DFT results

When LaPt [Cmcm, orthorhombic] is calculated with vdW-DF-cx, the formation energy per atom is -1.15 eV per atom. In experiments on it, the formation enthalpy is -199 kJ/mol (298 K, high temperature calorimetry).